DFT results

single interstitial Ta atom in a-Cu50Zr50, relaxed from the largest voids, mean over sites by DFT (r2SCAN) (remark: a learned potential made the glass) -> Bader charge of Ta at the saddle point of the lowest-barrier hop -0.46 e, atoms-in-molecules (AIM) volume of Ta at the saddle of the easiest diffusion jump 22.8 Å³, local moment on the Ta atom at the top of the lowest migration barrier 0 μB, nearest-neighbour distance of Ta at the saddle point of the lowest-barrier hop 2.51 Å
pristine tantalum (110) substrate, surface Ta atom (bonded to H and 10 Ta, and to P of the adsorbate; 0.1 Å above the adsorbate-free surface's top heavy atom; Ta-Ta 2.86 to 3.31 Å, Ta-adsorbate P 2.61 Å) beside reacted PH3 (split into P (on Ta) and 3 × H (on Ta)), coverage 0.81 per nm² by r2SCAN on r2SCAN+rVV10 geometries (remark: other products may be lower) -> ground-state partial charge on Ta from Bader analysis 0.44 e, Bader charge on core-ionised Ta, counting the hole's positive charge -0.29 e
amorphous Al2O3 with a surface OH density of 7.2 nm⁻², Ta atom (bonded to 4 N, and to O of the surface) of intact adsorbed Ta(NtBu)(NEt2)3, coverage 0.45 per nm² by r2SCAN on r2SCAN+rVV10 geometries (remark: one small patch, and a learned potential made the glass; the surface is metastable, as it has a lower form; at best metastable, as a reacted form is lower) -> ground-state partial charge on Ta from Bader analysis 2.51 e, Bader charge on core-ionised Ta, counting the hole's positive charge 2.25 e, ΔN_Bader of the adsorbate (core-hole state minus ground state, overestimates charge transfer) 0.12
TiN(001)/a-Ta2O5/TiN(001) stack, Ta atom (bonded to 4 O at 1.72 to 1.94 Å; 3.0 Å into the amorphous Ta2O5 from the electrode's outer plane) in a stack by DFT (r2SCAN) (remark: one small model of the interface) -> Bader partial charge q of tantalum (ground state) 2.81 e, number of extra electrons on the core-ionised atom in bands within approximately 1 eV of the Fermi level 0.49